Calculated properties

Crystal  Case  Functional  Remark  O-N bond distance [Å]  Length of the shortest oxygen–hafnium bond [Å]  Length of the longest oxygen–hafnium bond [Å]
amine-functionalized monoclinic HfO2(001) bearing 3.8 bridging NH2 and 3.8 bridging OH groups per square nanometer  surface O atom (bonded to N and 2 Hf; 0.2 Å below the adsorbate-free surface's top heavy atom) beside reacted XeF2 (split into Xe (with no bond to the surface) and 2 × F (on Hf)), coverage 0.95 per nm²  r2SCAN+rVV10  the surface is metastable, as it has a lower form; other products may be lower  1.44  2.18  2.21